Simulation summary

With rev-vdW-DF2 with HSE06 band edges, we obtain for an Ir_Si center in GeSi3 [#115] (an ordered alloy, on the 1c site with 4 Si neighbours at a mean 2.36 Å, with the pure elements as reservoirs) (remark: not checked against measurements) a ΔH_f (E_F = E_VBM + E_g/2) of 0.40 eV and a preferred defect charge q with the electron chemical potential at mid-gap of 1 e. With harmonic transition-state theory on rev-vdW-DF2, we obtain for the elementary step CH2CCH* + * → CH2CC* + H* on Mo(111) (remark: this method missed its lab check on barriers) a base-10 logarithm of the forward reaction rate constant in s⁻¹ at 200 °C of 8.7, a base-10 logarithm of the forward reaction rate constant in s⁻¹ at 300 °C of 9.5, a base-10 logarithm of the forward reaction rate constant in s⁻¹ at 400 °C of 10.1 and a log10 of the reverse rate coefficient in s⁻¹ per surface site at 300 °C, for unit coverages of the reacting species of 5.4. With LAK + Landauer transport, we obtain for CsCl-type IrAl(110) on both sides of 7 atomic planes of N-terminated rock-salt TiN(111) (listed from the bottom up, matched at 6:10:6 surface cells, strained by up to 1.3%, each crystal's close-packed rows turned from the last one's by 19° then 19°) (remark: the same calculation in r2SCAN missed its lab check on sharp joins of pure metals; an idealized interface) a RA of 11.5 fΩ m², an average electron reflection coefficient of 76.0 % and a Landauer G/A of 0.06585 ×10¹⁵ S/m². With transition-state theory on r2SCAN+rVV10, we obtain for the reaction Hf(OtBu)4 → Hf(OtBu)3* + OtBu* (Hf(OtBu)4 = tetrakis(tert-butoxo)hafnium) at a full inhibitor layer of trimethoxy(propyl)silane (bound by Si(nPr)(OMe)3 → SiC6H15O3* + ½ H2; 1.9 per nm²), less one molecule per cell, on clean (0001) facet of Ru (1.57 nm² cell, gas at 10 Pa) (remark: not checked against measurements; the product can fall back, so it assumes a further step that takes 1 s; with estimated vibrations) a log10 of the site-normalised net rate (s⁻¹) at 150 °C, parallel reactions not considered of -13.8, a log10 of the site-normalised net rate (s⁻¹) at 250 °C, parallel reactions not considered of -14.3 and a log10 of the site-normalised net rate (s⁻¹) at 350 °C, parallel reactions not considered of -14.8. With ωB97X-D3(BJ), we obtain for gaseous MoH(CO)4⁻ (singlet, anion of: tetracarbonylhydridomolybdenum) a stockholder (Hirshfeld) charge on Mo of 0.15 e, a stockholder (Hirshfeld) charge on H of -0.24 e, a least positive Hirshfeld partial charge among the CO ligands of -0.27 e and a highest net charge on an individual carbonyl ligand from Hirshfeld population analysis of -0.18 e. With transition-state theory on ωB97M-V//r2SCAN+rVV10, we obtain for the reaction O-H* + MoO2Cl2 → O-MoO2Cl* + HCl at a full inhibitor layer of trichloro(propyl)silane (bound by Si(nPr)Cl3 + H* → SiC3H7Cl2* + HCl; 2.7 per nm²), less one molecule per cell, on a-Al2O3 with a surface OH coverage of 7.2 per nm² (1.11 nm² cell, gas at 10 Pa) (remark: not checked against measurements; a higher saddle may lie on the way; one patch of a glass that a learned potential made; the slab has a lower form; with estimated vibrations) an Arrhenius activation energy of the reaction from the adsorbed state at 400 °C of 0.87 eV, a decadic logarithm of the rate coefficient in s⁻¹ for reaction out of the adsorbed state at 400 °C of 6.7, a log10(k_rev/s⁻¹) at 400 °C of 8.3 and a log10 of the reactive sticking coefficient at 400 °C of -3.1. Calculations on P on N's site next to a vacancy of N in wurtzite GaN [P63mc] (charge 0, spin 1/2, about Cs symmetry, nucleus: Ga with 4 N at 1.94 to 1.95 Å, 3.2 Å from the atom with the most spin, mean of 2 alike) with r2SCAN on HSE06 geometries yield a ⁶⁹Ga quadrupole coupling constant of -2.58 MHz and an integrated spin magnetization in the atom's Voronoi volume of 0.006 electrons. Calculations on a C atom (bonded to H and 2 C, and to Ir of the surface; one of 4 alike) of intact adsorbed benzotriazole on uncovered (111) face of iridium (coverage 0.98 per nm²) with PBEsol ΔSCF on r2SCAN+rVV10 geometries (remark: its lab check passed, but had no case like this) yield a C 1s core-level binding energy relative to E_F (calibrated against one experimental peak) of 284.50 eV. With ωB97M-V/SMD//B3LYP-D4, we obtain for the aqueous cleavage of the Si-N bond of SiF3-NHSiH3 (a cluster model of silicon nitride) by F⁻ (3 further explicit waters, etchant at 1 mol/L, associative path) (remark: this method missed its lab check) an electronic energy of the fourth transition state (Si–N bond breaking) with respect to the isolated reactants of -107.5 kJ/mol and an electronic energy of the product complex relative to the isolated reactants of -125.8 kJ/mol. With optB88-vdW//rev-vdW-DF2, we obtain for the reaction 2 Ta(CH3)3Cl2(g) + 26/7 [AlH(CH3)2]2(g) → Ta2Al(s) + 17/7 Al(CH3)3(g) + 43/14 Al(CH3)2Cl(g) + 13/14 AlH(CH3)Cl(g) + 13/2 CH4(g) (remark: this method missed its lab check, putting depositions too far uphill) a reaction energy without zero-point or thermal corrections of -4.07 eV, a Gibbs reaction energy at 200 °C, all gases at 1 bar each of -8.38 eV, a Gibbs reaction energy at 300 °C, all gases at 1 bar each of -9.31 eV and a Gibbs reaction energy at 400 °C, all gases at 1 bar each of -10.22 eV. Calculations on the reaction [C5H7O2]* + RuCpEt(CO)2 → [C5H7O2]Ru(C5H5)Et(CO)* + CO (RuCpEt(CO)2 = dicarbonyl(cyclopentadienyl)(ethyl)ruthenium) at a full inhibitor layer of acetylacetone (enol) (bound by Hacac + NH2* → C5H7O2* + NH3; 3.4 per nm²) on non-crystalline Si3N4 with 4.3 surface NH2 and 4.3 surface NH per square nanometer (1.16 nm² cell) with r2SCAN+rVV10 (remark: not checked against measurements; an unconfirmed saddle; its edge-sharing tetrahedra may be unusually reactive; one patch of a glass that a learned potential made; the slab has a lower form) yield an energy of the transition state with respect to the separated reactants of 1.58 eV and an activation energy from the adsorbed state of 2.25 eV. Calculations on a Hf_In center in zinc blende indium arsenide (with the pure elements as reservoirs) with HSE06 (remark: a hybrid suits this metal reservoir poorly; not checked against measurements) yield a ΔH_f (E_F = E_VBM + E_g/2) of -0.47 eV, a preferred defect charge q with the electron chemical potential at mid-gap of 1 e and a charge-state +1 formation energy (E_F at the VB maximum) of -0.69 eV. Calculations on an In atom (bonded to 5 O; 2.95 Å from the defect) at interstitial H (charge -1; as a hydroxyl; nearest metals Zn at 2.1 Å, Zn at 2.3 Å, Ga at 2.3 Å, In at 2.7 Å and In at 3.0 Å) in amorphous In-Ga-Zn-O (In:Ga:Zn = 2:1:1) with HSE06 on r2SCAN geometries (remark: such values missed their lab check, which had only other elements; a learned potential made the glass; it may ionize in a larger cell; metals trap two of the electrons, and in HSE06 such forms are almost never as stable as charge +1) yield a ¹¹⁵In quadrupolar coupling constant C_Q of 203 MHz. Calculations on MoCl5 adsorbed on a full inhibitor layer of 1-hexene (bound by BuCHCH2 → C6H11* + ½ H2; 3.4 per nm²) on clean (110) facet of W (1.48 nm² cell) with rev-vdW-DF2//r2SCAN+rVV10 (remark: not checked against measurements; it binds more strongly between the inhibitors; the adsorbed precursor is ionized, so this holds only at about one per cell) yield a molecular adsorption energy (negative if bound) of -1.87 eV. With transition-state theory on HSE06-D3(BJ)//r2SCAN+rVV10, we obtain for the reaction Ru(tmm)(CO)3 → Ru(tmm)(CO)2* + CO (Ru(tmm)(CO)3 = tricarbonyl(trimethylenemethane)ruthenium) at a full inhibitor layer of acetic acid (bound by AcOH + OH* → C2H3O2* + H2O; 3.4 per nm²) on amorphous WO3 with an OH density of 4.1 nm⁻², as a model of native W oxide (1.46 nm² cell, gas at 10 Pa) (remark: not checked against measurements; one patch of a glass that a learned potential made; with estimated vibrations) an E_A (Arrhenius) for volatile product desorption at 250 °C of 0.29 eV and a log10 of the rate coefficient for desorption of the gaseous product in s⁻¹ at 250 °C of 11.3. With r2SCAN, we obtain for ZrRu3C [#221] a unit-cell parameter a of 4.072 angstrom. Calculations on CH3NCH2* on Si-terminated TiSi(210) (cell axes b < c < a) with detailed balance with unit sticking on r2SCAN+rVV10//rev-vdW-DF2 (remark: the same calculation in rev-vdW-DF2 missed its lab check on binding energies) yield a lg(k_des/s⁻¹) at T = 200 °C of -0.3, a lg(k_des/s⁻¹) at T = 300 °C of 2.9 and a lg(k_des/s⁻¹) at T = 400 °C of 5.1. Calculations on one impact of a neutral 6.8 eV Xe atom on Pt(111) without adsorbates (incident at 30° from the normal, on a line that passes 1.38 Å from Pt at the top and 1.86 Å from Pt at the top, slab at 0 K) with r2SCAN molecular dynamics (remark: not checked against measurements; one trajectory, not a mean) yield a kinetic energy of the scattered Xe of 3.36 eV, a ratio of outgoing to incoming kinetic energy for scattered xenon of 49.3 %, an exit angle of the scattered Xe from the surface normal of 53 degrees and a scattering angle of reflected Xe relative to the incident direction of 97 degrees. With ωB97X-D3(BJ), we obtain for the gas-phase protolysis Ir(acac)(cod) + HI → Ir(cod)I + Hacac (Hacac: acetylacetone (enol), acac: acetylacetonate, cod: 1,5-cyclooctadiene) an internuclear separation of the reacting Ir–O bond in the first reactant of 2.06 angstrom, a Mayer bond order of the reacting Ir-O bond in the first reactant of 0.87, an Ir Hirshfeld charge (first reactant) of 0.20 e, a bond distance d(H–I) (reactant 2, reacting bond) of 1.61 angstrom and a Mayer bond index for the H-I bond that reacts in the second reactant of 0.99. With HSE06 on r2SCAN geometries, we obtain for a Ga atom (bonded to 4 O; 2.23 Å from the defect) at interstitial H (charge -1; as H on metal; nearest metals Zn at 1.7 Å, Zn at 1.7 Å, Ga at 2.2 Å, In at 2.8 Å and In at 3.0 Å) in amorphous InGaZnO4 (remark: such values missed their lab check; a learned potential made the glass; usually not the lowest form at this charge) a ⁷¹Ga quadrupolar coupling constant C_Q of -13.6 MHz. With r2SCAN-D4//ωB97X-D3(BJ), we obtain for the gas-phase dissociative electron attachment e⁻ + Hacnac → CH3NHC(CH)CH3⁻ + CH3CO (parent molecule: 4-methylamino-3-penten-2-one) (remark: not checked against measurements) a thermodynamic energy threshold E_thr at 0 K of 3.91 eV. Calculations on an O atom (neighbours Zn at 1.83 Å (which has 3 O), In at 2.09 Å (5 O), In at 2.11 Å (6 O); 2.98 Å from the defect) at an O vacancy (charge +2; the missing O was bonded to 2 In and 2 Zn; nearest metals Zn at 1.9 Å, In at 2.2 Å, In at 2.3 Å, Zn at 2.5 Å and In at 3.6 Å) in amorphous In-Ga-Zn-O (In:Ga:Zn = 3:1:2) (1 eV broadening, energy scale calibrated to ZnO's measured peak) with r2SCAN with a full core hole (remark: such values missed their lab check; a learned potential made the glass) yield an O K-edge XANES peak energy (peak 5 of 5) of 546.4 eV. Calculations on the Ti_Al–C_Ni pair with C off-center in nickel monoaluminide (NiAl) [#221] (CsCl type structure, 108-site supercell) with r2SCAN yield a d(Ti–C) in the lowest-energy structure found of 1.96 angstrom. Calculations on Pmmn Cu3Al(100) under a thin melt-quenched Al2O3 layer (layer of 49 atoms per nm², mean of 2 samples, 92 Å² surface cell, with the a axis shorter than b) with PBEsol + Boltzmann transport (remark: the same calculation in r2SCAN missed its lab check on pure metals; a learned potential made the layer) yield a drift-momentum loss fraction 1 − p on electron scattering (specular = 0) of 0.679, a one surface's contribution to (ρ − ρ_0)d in a thick film, averaged over all current directions of 10.95 μΩ cm nm, a Δρ·d per surface, thick-film limit, I ∥ [001] of 9.96 μΩ cm nm and a Δρ·d per surface, thick-film limit, I ∥ [010] of 11.95 μΩ cm nm. With PBEsol on r2SCAN+rVV10 geometries, we obtain for the rutile modification of TiO2 ((110) film clamped to the lattice of RuO2, space group Cmm2, the ideal rutile cell's axes a ≤ b) (remark: this method missed its lab check) an optical dielectric constant ε_opt (E ∥ a) of 7.54, a bb component of the electronic dielectric tensor of 7.54 and an ε^∞_cc of 7.94. With CCSD(T)//ωB97X-D3(BJ), we obtain for dissociative electron capture by gaseous SiHFBr2 to give SiFBr2⁻ and atomic hydrogen (remark: not checked against measurements) a thermodynamic energy threshold E_thr at 0 K of 0.95 eV. Calculations on tetragonal (P42/nmc) Hf0.5Zr0.5O2 (clamped to the polar phase's (011) plane at -2% biaxial strain, in its own lowest orientation, one quasi-random Hf16Zr16O64 cell) with r2SCAN+rVV10 (remark: not checked against measurements) yield a mean optical dielectric constant of 4.96. With r2SCAN with a full core hole, we obtain for an O atom (neighbours Zn at 1.89 Å (which has 4 O), Zn at 1.98 Å (4 O), In at 2.04 Å (6 O), In at 2.15 Å (6 O)) in amorphous In-Zn mixed oxide with a molar In-to-Zn ratio of 1:1 (defect-free, quenched sample 4, 1 eV broadening, energy scale calibrated to ZnO's measured peak) (remark: such values missed their lab check; a learned potential made the glass) a photon energy at which the O K-edge absorption cross section first reaches 0.25 Mb of 532.30 eV, an O K-edge XAS centroid (528–548 eV) of 538.63 eV, a photon energy of the 1st of 2 absorption maxima at the oxygen K edge of 534.4 eV and an absorption peak position E_peak at the O K edge (peak 2 of 2) of 537.2 eV. With PBE0-D3(BJ), we obtain for gaseous [Sn(NEt2)2]2 a dipole moment of 0.22 D, a highest occupied molecular orbital (HOMO) energy of -5.14 eV, a calculated HOMO-LUMO energy gap of 4.56 eV, an E_ZPVE of 1460.8 kJ/mol, a standard-state entropy at 298 K of 827 J/(mol K) and a strongest infrared absorption peak, harmonic wavenumber of 3118 1/cm. With r2SCAN+rVV10, we obtain for the reaction O-H* + SiHCl3 → O-SiHCl2* + HCl on amorphous Si2N2O (1.7 NH2/nm², 3.4 OH/nm², 3.4 NH/nm²) (1.18 nm² cell) (remark: this method missed its lab check on barriers; its edge-sharing tetrahedra may be unusually reactive; one patch of a glass that a learned potential made; the slab has a lower form) an energy of the transition state with respect to the separated reactants of -0.21 eV. Calculations on a freestanding 1.83 nm thick membrane with (100) surface orientation, made of zirconium nitride (ZrN) [#225] (8 atomic layers) with RPBE on rescaled r2SCAN geometries (remark: not checked against measurements) yield an E − E_bulk per atom at 0 K of 0.096 eV/atom and an excess energy per unit nominal surface area at 0 K of 1.16 J/m^2. Calculations on P replacing Al at the Σ5 (310) symmetric tilt boundary about [001] in the θ phase CuAl2 (one solute atom per 0.91 nm²) with r2SCAN (remark: not checked against measurements) yield a solute-induced change in the work of separation per solute atom in the Rice-Wang model, solute staying where cleavage leaves it (negative = embrittling) of -0.26 eV, a ΔW_sep (solute at its as-cleaved surface site) of -0.05 J/m^2 and a solute segregation energy to the free surface of CuAl2, substitutional bulk reference, no migration to another surface site after cleavage (negative favours segregation) of -0.76 eV.